{"formula": "TaNb3P4", "sg": "Cc", "case": "Cc order with 38% unlike pairs", "xc": "GGA-PBE", "total-energy difference E − E(ordered C2) [meV/atom]": -0.022}
{"formula": "Sn2Cd2AsP3", "sg": "Cm", "xc": "r2SCAN meta-GGA", "total-energy difference E − E(ordered C2) [meV/atom]": 30.07}
{"formula": "Ga2Ag2SeS3", "sg": "P1", "case": "ordered P1 structure with 58% unlike-atom pairs", "xc": "GGA-PBEsol", "total-energy difference E − E(ordered C2) [meV/atom]": 72.01}
{"formula": "Sc3InGa2N6", "sg": "C2/m", "case": "C2/m order with 40% unlike pairs", "xc": "r2SCAN meta-GGA", "total-energy difference E − E(ordered C2) [meV/atom]": -9.877}